First-principles data

PBEsol+SOC predicts that AsPd6Sn2 (P-62m) has a plasma energy (a) of 3.8 eV and a plasma energy (c) of 4.2 eV.

r2SCAN+SOC predicts that electron transport in Ag2HgSe4Si (I-42m) (remark: The undoped crystal's own electrons and holes change the coefficient by 10 μV/K or more up to 10¹⁸ per cm³ at 600 K and up to 10¹⁹ at 900 K, and the second set's often at heavier doping and lower temperature too. Those values hang on the gap, and on giving electrons and holes the same relaxation time. r2SCAN usually makes a gap too narrow. HSE06 gives these bands a gap of 0.94 eV) has a highest power factor over relaxation time (with a coefficient of at least 100 microvolt per K, 600 K) of 3.1 ×10¹⁰ W/(m K² s) and a highest power factor over relaxation time (with a coefficient of at least 100 microvolt per K, 900 K) of 10 ×10¹⁰ W/(m K² s).